Simulation summary

formula; symmetry; method; remark; energy of formation [eV per atom]
tetragonal In4AsPBi2; I-4; WC; -; -0.05
orthorhombic In2Rh; Cmc21; MACE-MPA-0 (machine-learned potential); -; -0.29
orthorhombic NbTl2FrSe2S2; Fmm2; GGA-PBEsol; -; -0.77
rhombohedral AgIn4LaS8; R3m; LAK; doubtful: it includes the strain energy of another functional's geometry; -1.07
Rb2MgSiTe4; I-42m; HSE; -; -0.84
tetragonal NiHfLa; P4/nmm; GGA-PBEsol; -; -0.29
Cs2MgC2O6; R-3m; optB88-vdW; doubtful: it relaxed to a cell whose proportions differ from the given one's by over 8%; -2.10
trigonal Ge4S3SeTe4; P3m1; rVV10; -; -0.07